DFT results

Crystal; Space group; Theory; Result
LaY2Fe; No. 62; r2SCAN; "nearest-neighbour La–Fe distance 2.40 angstrom; nearest-neighbour Y–Fe distance 2.89 angstrom"
MgRh2Al; No. 225; r2SCAN; "real permittivity ε′ at 633 nm -3.6; imaginary part of the dielectric function at 633 nm 16"